Calculated properties

DFT (PBEsol) gives BaTiO3 (Amm2) (remark: doubtful) a min. optical phonon freq. at Γ (imag. as negative) of -73.34 cm^-1. r2SCAN+D3(BJ) predicts that diamond (C) (uniaxial ε_[110] = -1.5%, ε_⊥ = 0) has a static dielectric constant κ of 5.7. Experimentally, unstrained C (diamond, Fd-3m) has a static permittivity of 5.7 (CVD). DFT (r2SCAN) predicts that YAlO3 (R32, No. 155) (ε_biax = +2% in the (0001) plane, all other strains zero) has a strain energy per atom of 12.78 meV/atom and a half-trace of the in-plane stress tensor (compression negative) of 9.064 GPa. DFT (PBE) predicts that Ge3Si3N8 (R3) (remark: without LO-TO splitting) has an ω_max(Γ) of 882 cm^-1. DFT (PBEsol) predicts that cubic BaZrO3 (Pm-3m, No. 221) (initialized in the P4mm phase) has an energy per atom referenced to the P63/mmc structure of -65.00 meV/atom. revPBE+D3(BJ) predicts that fluorite MgF2 (Fm-3m) has an enthalpy of formation of -3.32 eV/atom. When MgF2 (P42/mnm) is measured, the formation enthalpy is -1124.2 kJ/mol (298 K). DFT (PBE) predicts that A-La2O3 (applied [1-100]–[11-20] shear of +4.5%) has a theoretical min. direct gap of 3.972 eV. In the lab, La2O3 (C-form, Ia-3) shows an optical gap of 5.6 eV (film, onset of strong absorption, UV absorption edge). PET-OMAD-S (machine-learned potential) gives ordered Na0.5Li0.5S (P6_3/mmc, No. 194) a G_Hill of 9.30 GPa, a polycrystalline Young's modulus (Hill) of 25.42 GPa, a second-order elastic constant C11 of 54.94 GPa, a second-order elastic constant C12 of 24.58 GPa, a second-order elastic constant C13 of 15.31 GPa and a second-order elastic constant C33 of 65.65 GPa. DFT (r2SCAN) gives SbFeO3 (R3m) (-0.75% uniaxial strain along [0001]) a m_e* of 2.69 mₑ. DFT (PBE) predicts that Sr2Cr2In (C2/c, No. 15) has an average volume per atom of 29.3 Å3/atom. DFT (PBEsol) gives CeC3O6H3 (R3m, No. 160) (+2% equibiaxial strain in (0001)) a spin polarization near E_F of 92.98 %, a largest single-site spin moment (m_max) of 0.962 μ_B, a strain energy per atom of 2.909 meV/atom and a half-trace of the in-plane stress tensor (compression negative) of 2.631 GPa. DFT (r2SCAN) predicts that KGaF4 (I-4m2, No. 119) has a directionally averaged hole effective mass (harmonic mean) of 4.186 mₑ.